PBEsol predicts that HgTe (P3221) (+2% biaxial strain in the (0001) plane, other dimensions held) has a hole mass (harmonic mean over directions) of 0.830 m_e, an energy relative to the unstrained cell of 5.000 meV/atom and a mean in-plane stress, positive in tension of 1.349 GPa. Experiment gives unstrained HgTe (F-43m) a hole mass of 0.5 m_e. PBEsol predicts that CoKO2 (Cmme) (remark: doubtful) has a hole mass (harmonic mean over directions) of 1.025 m_e. LDA gives AlGaBP3 (P3m1) a hole mass (harmonic mean over directions) of 0.321 m_e. AM05 predicts that BiPb2ScO6 (Fm-3m) (remark: doubtful) has a hole mass (harmonic mean over directions) of 1.544 m_e. PBEsol gives TaSbO5 (I4mm) (at 8 GPa) (remark: doubtful) a hole mass (harmonic mean over directions) of 1.436 m_e. LDA gives InCu2ScO4 (C2/m) (remark: doubtful) a hole mass (harmonic mean over directions) of 3.079 m_e. PBE predicts that ordered Sn0.125Si0.375Ge0.5 (P-4m2) (ε_[001] = -0.8%, uniaxial) (remark: doubtful: the gap is so narrow that the bands may be inverted) has a hole mass (harmonic mean over directions) of 0.078 m_e. PW91 predicts that GeSi2O6 (C222) (remark: doubtful) has a hole mass (harmonic mean over directions) of 3.116 m_e. r2SCAN gives SnSiC2 (R3m) a hole mass (harmonic mean over directions) of 0.402 m_e. PBEsol predicts that spinel manganese gallate (ε_[110] = -1.5%, uniaxial) (remark: doubtful) has a hole mass (harmonic mean over directions) of 3.639 m_e. PBEsol gives ordered In0.75Al0.25N (Pm) (ε = +2% along [100], all other strain components zero) (remark: doubtful: the gap is so narrow that the bands may be inverted) a hole mass (harmonic mean over directions) of 0.114 m_e. PBE+rVV10L predicts that PtZrS4 (P2/m) (under biaxial strain of -2% in the (100) plane) has a hole mass (harmonic mean over directions) of 0.529 m_e. LDA predicts that Sc2Ge2Te5 (P-3m1) (under biaxial strain of -1% in the (0001) plane) has a hole mass (harmonic mean over directions) of 0.864 m_e, an energy relative to the unstrained cell of 1.656 meV/atom and a mean in-plane stress, positive in tension of -0.992 GPa. PBEsol predicts that SnHfSrBaO6 (Pmmm) (ε_[010] = +1.6%, uniaxial) (remark: doubtful) has a hole mass (harmonic mean over directions) of 1.148 m_e. AM05 predicts that AlInPAs (R3m) (under biaxial strain of -1.5% in the (0001) plane, other dimensions fixed) has a hole mass (harmonic mean over directions) of 0.170 m_e. GFN1-xTB (tight binding) gives ordered W0.25Mo0.75S2 (Pmm2) (remark: doubtful: it relaxed to a cell whose proportions differ from the given one's by over 8%) a hole mass (harmonic mean over directions) of 0.942 m_e, a shear modulus (Hill average) of 27.88 GPa, a Young's modulus (Hill average) of 71.73 GPa and a Poisson's ratio (Hill average) of 0.286. GFN1-xTB (tight binding) predicts that SnSi5C6 (P3m1) (under biaxial strain of -4.5% in the (0001) plane, other dimensions fixed) has a hole mass (harmonic mean over directions) of 1.295 m_e. PBE predicts that YLuAl2O6 (R3) has a hole mass (harmonic mean over directions) of 0.936 m_e. PBE+D4 predicts that Ga2BP3 (Imm2) (pressurized to 5 GPa) has a hole mass (harmonic mean over directions) of 0.246 m_e. GFN1-xTB (tight binding) gives ordered Sn0.125Si0.875C (Cm) (+4.5% shear deformation between [001] and [010]) a hole mass (harmonic mean over directions) of 1.158 m_e, an energy relative to the unstrained cell of 9.125 meV/atom and a shear stress of 5.649 GPa. LDA predicts that CdZnSn2O6 (R3) (remark: doubtful) has a hole mass (harmonic mean over directions) of 2.861 m_e. PBE predicts that SnPb4SeTe4 (Imm2) (ε_[001] = +1.2%, uniaxial) has a hole mass (harmonic mean over directions) of 0.118 m_e, an energy relative to the unstrained cell of 0.435 meV/atom and a uniaxial stress, positive in tension of 0.347 GPa. r2SCAN predicts that In2AlGa3N6 (P31m) (ε = +3% along [1-100], all other strain components zero) has a hole mass (harmonic mean over directions) of 0.405 m_e, an energy relative to the unstrained cell of 10.23 meV/atom and a uniaxial stress, positive in tension of 8.538 GPa. r2SCAN predicts that BiSbSe4 (Cmcm) has a hole mass (harmonic mean over directions) of 0.883 m_e. PBEsol predicts that LiAg3O2 (Ibam) (+2.25% shear strain between [010] and [001]) has a hole mass (harmonic mean over directions) of 0.486 m_e, an energy relative to the unstrained cell of 0.545 meV/atom and a shear stress of 0.575 GPa. mBJ predicts that strontium gallate (Cc) has a hole mass (harmonic mean over directions) of 2.027 m_e. GLLB-SC predicts that Zr2HfGeO8 (P-4m2) (remark: doubtful) has a hole mass (harmonic mean over directions) of 1.650 m_e. revPBE predicts that AlGa4InN6 (P3m1) (ε_[0001] = -3%, uniaxial) has a hole mass (harmonic mean over directions) of 0.701 m_e. PBEsol gives Al2GaInN4 (P3m1) a hole mass (harmonic mean over directions) of 0.740 m_e. PBEsol gives TiSiC2 (P-4m2) a hole mass (harmonic mean over directions) of 1.221 m_e. PBEsol predicts that AlIn3Sc3N7 (Cm) (under biaxial strain of +2% in the (001) plane) has a hole mass (harmonic mean over directions) of 0.754 m_e, an energy relative to the unstrained cell of 11.34 meV/atom and a mean in-plane stress, positive in tension of 8.016 GPa. PBEsol predicts that Al2Se3 (R3) (+2.25% biaxial strain in the (0001) plane) has a hole mass (harmonic mean over directions) of 1.299 m_e, an energy relative to the unstrained cell of 6.381 meV/atom and a mean in-plane stress, positive in tension of 1.856 GPa.